Simulation summary

B1 RbBr, gap: G0W0 / the Bethe-Salpeter equation (on r2SCAN's bands, from G0W0's gap) / computed photon energy of the first bright exciton (counted from G0W0's gap) 6.46 eV
NaGaSe2 (I4/mcm) / HSE06+D3 / computed least direct gap 2.76 eV / density 4.87 g/cm³